Compound  Space group  System  Method  Remark  Result
MgMnTeO6  P312  -  r²SCAN+U  -  phonon mean free path at 50% cumulative lattice thermal conductivity at room temperature (BTE, r2SCAN+U) 49.7 nm; four-phonon scattering fraction for heat-carrying modes at room temperature from the Boltzmann transport equation with r2SCAN+U 4.2 %
TbIn3F6  R3  -  r2SCAN  4f moments left out  magnetic moment per atom 0.00 Bohr magnetons per atom
K2Al4GeSiAs2  P3m1  temperature: 300  Boltzmann equation in PET-MAD, on a structure that the potential relaxed and DFT didn't  -  orientationally averaged κph at room temperature from the BTE with MLIP force constants 5.32 W/(m·K); phonon thermal conductivity in the direction of highest conductivity at room temperature from Boltzmann transport calculations with an ML potential 7.12 W/(m·K); κL along the lowest-κ direction at room temperature (MLIP, BTE) 1.73 W/(m·K); ratio of maximum to minimum directional lattice thermal conductivity at room temperature from the Boltzmann transport equation with a machine learning interatomic potential 4.12; directionally averaged lattice thermal conductivity κL of the isotopically pure crystal at room temperature from the phonon BTE with an ML potential 5.39 W/(m·K); mean ratio of phonon linewidth to phonon frequency at room temperature from the Boltzmann equation with MLIP force constants 1.36 %
PtVB5P6O26  P2  temperature: 700, phases: crystal  r2SCAN  -  DFT-MD volume of the crystalline solid at 700 K 11.75 A^3/atom
GeSiH3  C2/m  (20-1) surface plane  r²SCAN+rVV10  -  E_surf 0.10 J m-2
ZrTe2Se  P21/m  -  r²SCAN+D4  -  magnetic moment per atom 0.00 Bohr magnetons per atom
BaPdS  P213  (100) surface plane  PBEsol  -  E_surf 0.63 J m-2
HfNb6Mo5  P4/mmm  -  phonons alone in r²SCAN, at 300 K  -  r2SCAN electron mean free path at room temperature 4.9 nm
NaYSnTe3  Imm2  -  r²SCAN+rVV10  -  bulk modulus B0 38 GPa
BeAs  I4/mmm  -  HSE06  -  calculated band gap Eg 0.00 eV
Sr2Mn2BiSbH2  P4mm  (110) surface  r2SCAN  -  E_surf 0.98 J m-2
PrNdTe2  P63mc  -  r²SCAN+rVV10  -  modulus of elasticity in shear 28 GPa; Young modulus 74 GPa
LiVN2  I-42d  (111) surface  r2SCAN  -  E_surf 1.77 J m-2
BaTi2SnO6  R3m  -  r²SCANh  -  volume per atom 12.8 A^3/atom
Sc3Al5O12  Ia-3d  (110) surface  r2SCAN  -  E_surf 2.19 J m-2
CaYC4  I41/amd  (100) surface  r2SCAN  -  WF 2.56 eV